First-principles data

## the (30-31)[1-210] symmetric tilt grain boundary in hcp Ru, pulled along its normal at 0 K with the lateral lattice held, 60-site bicrystal 2.7 Å across at its narrowest with boundaries 12 Å apart
r2SCAN meta-GGA results
remark: not checked against measurements; a lower structure of the boundary may exist; the cell's two boundaries interact
change in ideal tensile strength relative to the perfect crystal pulled the same way in its primitive cell: -38.0 %

## Σ = 9 (114)[1-10] symmetrical tilt boundary in fcc Cu, loaded in tension along the interface normal at 0 K, lateral lattice parameters held fixed, 54-site bicrystal, 2.5 Å narrowest in-plane repeat, 12 Å between GBs
RPBE results
remark: not checked against measurements; a lower structure of the boundary may exist; the cell's two boundaries interact; the boundary gave way in part first, so it may depend much on the loading steps
change in ideal tensile strength relative to the perfect crystal pulled the same way in its primitive cell: -23.8 %